Calculated properties

When Mg/Si co-doped rocksalt Al$_{0.67}$Sc$_{0.33}$N with 8.33% Mg and 8.33% Si on the cation sites (stress-free, Al$_{24}$Sc$_{16}$Si$_4$Mg$_4$N$_{48}$ SQS supercell, one configuration) is calculated with r2SCAN+rVV10 (remark: not checked against measurements), the lattice constant a is 4.222 Å.
We ran r2SCAN+rVV10 on r2SCAN geometries on the recoil ejection of SiF from the surface of Si(100)-2×1 fully covered by F-Si-Si-F dimers (whole-group recoil of SiF (3 Si-Si bonds to the surface, Si depth 1.51 Å below the highest atom), polar angle 50° from the outward normal, random unblocked azimuth, 1.18 nm² cell, 0 K) (remark: the same calculation in r2SCAN missed its lab check on differences between elements' cohesive energies) and found that its frozen-atom removal energy (to take neutral SiF far away with every atom frozen) is 6.41 eV.
When interstitial H in amorphous Sn-Zn oxide (Sn:Zn = 2:1) is calculated with DD-PBE0 (remark: a learned potential made the glass; not checked against measurements; some of its traps are shallow in r2SCAN, and may ionise in a larger cell), the standard deviation over sites of the energy as a hydroxyl beside two trapped electrons less that as a hydride (charge -1) is 0.60 eV.
We ran TASK on r2SCAN+rVV10 geometries on a short-circuited Pd(001)/wurtzite AlN(0001)/Pd(001) capacitor (film thickness 8 cation planes, face-centered cubic palladium strained in-plane to match the film, atomically sharp interfaces, single-domain state) (remark: the same calculation in r2SCAN+rVV10 missed its lab check; includes any change in the interface's bonding) and found that its change in the electron barrier on polarization switching (pointing away from the electrode minus toward it) is 0.53 eV.
We ran r²SCAN on a F-for-N substitution adjacent to a S-for-N substitution ($\mathrm{F_{N}}$–$\mathrm{S_{N}}$) in GaN (spin state with total moment 0 μB for defect charge +3 and 1 μB for defect charge +2, metastable form of the defect at charge +3) (remark: one charge is never the lowest (negative U); the pair isn't bound at some charges; one vibration describes it poorly; such barriers missed their lab check, and real ones can be far lower) and found that its classical capture barrier from the configuration-coordinate curves (hole capture at charge +2) is 0.00 eV.
When an ordered monolayer of the phosphonic acid C4H11O3P (R-PO(OH)2 → RPO3H* + ½ H2, R = butyl) on pristine Ta(110) (2-molecule cell, 3.72 molecules/nm²) is calculated with rev-vdW-DF2, the mean number of bonds to the surface is 3.5 per molecule.
We ran ωB97M-V/SMD//B3LYP-D4 on the intermediate in the aqueous cleavage of the Si-N bond of Si(OH)2F-NHSiH3 (a cluster model of silicon nitride) by HF with HCl (3 further explicit waters, etchant at 1 mol/L, its parts already together, associative path; at this point: adduct) and found that its Si-N Wiberg bond order (bond to the leaving group) is 0.44, its intrinsic atomic orbital charge on the central Si is 1.96 e and its intrinsic atomic orbital charge on the leaving N is -0.94 e.
When an O atom (bonded to 2 In and 1 Ga at 1.82 to 2.24 Å) in amorphous In-Ga oxide (In:Ga = 1:2) (defect-free, quenched sample 3) is calculated with r²SCAN (remark: such values missed their lab check; a learned potential made the glass), the quadrupole coupling C_Q of ¹⁷O is 5.43 MHz and the field-gradient asymmetry η is 0.43.
When an As-for-Ge substitution adjacent to a H interstitial ($\mathrm{As_{Ge}}$–$\mathrm{H_{i}}$) in rutile GeO$_2$ [P4$_2$/mnm] (charge +1, spin 1/2, about C1 symmetry, nucleus: H with 1 O at 0.99 Å, part of the defect, 2.52 Å from the atom with the most spin) is calculated with HSE (remark: this charge is never the stable one), the principal ¹H hyperfine value (smallest in size) is 3.11 MHz, the principal ¹H hyperfine value (middle in size) is -8.16 MHz and the principal ¹H hyperfine value (largest in size) is -16.7 MHz.
When an O vacancy with added H near the interface of Al2O3 on Al0.25Ga0.75N(0001) (0.8 Å into the amorphous Al2O3 from interface 1, the Ga face, (0001), of Al0.25Ga0.75N against Al2O3) is calculated with HISS (remark: one site in one model; a nearby site is lower; a lower state of another sort isn't counted; a lower structure may be missing; not checked against measurements), the passivation reaction energy (negative if exothermic) exchanging atoms with H2 molecules (Fermi level at mid-gap of Al0.25Ga0.75N) is -0.71 eV.
We ran HSE06 on r2SCAN geometries on a Zn atom (bonded to 4 O at 1.91 to 2.17 Å) in amorphous In-Ga-Zn-O (In:Ga:Zn = 2:1:3) (defect-free, melt-quenched sample 5) (remark: such values missed their lab check; a learned potential made the glass) and found that its quadrupole coupling C_Q of ⁶⁷Zn is -28.5 MHz.
When an In atom (neighbours O at 2.12, 2.14, 2.15 and 2.23 Å; H at 1.80 Å; nearest metal In at 3.24 Å; 1.8 Å from the defect) at an O vacancy holding two H (charge 0; as two H on metals; the missing O was bonded to 2 In and 2 Ga; nearest metals Ga at 2.2 Å, Ga at 2.2 Å, In at 2.3 Å, In at 2.8 Å and In at 3.4 Å) in amorphous In-Ga mixed oxide with a molar In-to-Ga ratio of 1:1 is calculated with LAK ΔSCF on r2SCAN geometries (remark: not checked against measurements; a learned potential made the glass), the core-level In 3d binding-energy shift (relative to its element's mean in the defect-free film) is 0.13 eV.
When the gas-phase dissociative ionization e⁻ + Ni(Me-amd)2 → Ni(Me-amd)⁺ + Me-amd + 2 e⁻ (Me-amd: N,N'-dimethylacetamidinato) is calculated with B2GP-PLYP-D3(BJ)//ωB97X-D3(BJ) (remark: not checked against measurements), the thermochemical threshold energy at 0 K is 9.87 eV.
When an Al-for-Zr substitution adjacent to a W-for-Hf substitution ($\mathrm{Al_{Zr}}$–$\mathrm{W_{Hf}}$) in ordered Hf$_{0.5}$Zr$_{0.5}$O$_2$ [Pc] (polar orthorhombic phase, Hf and Zr in alternate (001) planes, charge +2, spin 1/2, about C1 symmetry, nucleus: Zr with 7 O at 2.05 to 2.53 Å, 2.53 Å from the atom with the most spin) is calculated with HSE, the quadrupole coupling eQVzz/h of ⁹¹Zr is -38.8 MHz, the field-gradient asymmetry η is 0.66, the net spin on the atom (in its Voronoi cell) is -0.004 electrons, the net s spin on the atom (in its PAW sphere) is -0.001 electrons and the net d spin on the atom (in its PAW sphere) is -0.003 electrons.
When an O vacancy with 2 neighboring O replaced by 2 N, near the a-HfO$_2$/a-SiO$_2$ interface (depth in a-HfO$_2$ = 1.2 Å, relative to interface 1) is calculated with HSE (remark: one site in one model; involves a charge at which two N have bonded as N2 or its anion; the defect moves or rebonds away from this site), the net spin moment (charge state +2) is 0.00 μB.
We ran r2SCAN+rVV10 with HSE06 band edges on a Cu-for-Mo substitution ($\mathrm{Cu_{Mo}}$) in 2H-MoSe$_2$ [P6$_3$/mmc] (remark: such peaks were too low in GaN; this method missed its lab check on levels) and found that its emission peak if radiative (electron capture at charge 0) is 0.82 eV.